Calculated properties

formula & space group & theory & remark & result \\
\hline
Mn3Ni2O24P6W & No. 1 & DFT-HSE06 & - & sizes of the largest moments within atomic spheres (Mn) 4.16 μB; sizes of the largest moments within atomic spheres (Ni) 1.76 μB \\
Ir4Si3VY2 & No. 115 & DFT-r2SCAN & metallic, and in good metals electrons carry most of the heat & bulk over shear modulus 2.65; longitudinal sound speed 5.14 km/s; transverse sound speed 2.58 km/s; mean sound speed 2.89 km/s; Debye temperature 336 K; minimum lattice thermal conductivity 0.87 W/(m K) \\